r²SCAN predicts that In2SeS (P2/m) (superlattice, 1/1 stacking) has an average distance d_avg from S to the 3 nearest atoms of 2.562 angstrom and an average distance d_avg from Se to the 3 nearest atoms of 2.662 angstrom.

HSE06+D3 predicts that Mo3WS4Se4 (Pm) has an average distance d_avg from S to the 3 nearest atoms of 2.382 angstrom.

HSE06+D3 gives InSH (Pm) an average distance d_avg from S to the 3 nearest atoms of 2.515 angstrom.

HSE gives RbScSeS (Pm) (superlattice, 1/1 stacking) an average distance d_avg from S to the 3 nearest atoms of 2.640 angstrom and an average distance d_avg from Se to the 3 nearest atoms of 2.723 angstrom.

r2SCAN+rVV10 gives Pb2Sn2TeSSe2 (Cm) (superlattice, 1/1 stacking) an average distance d_avg from S to the 3 nearest atoms of 2.764 angstrom and an average distance d_avg from Te to the 3 nearest atoms of 3.010 angstrom.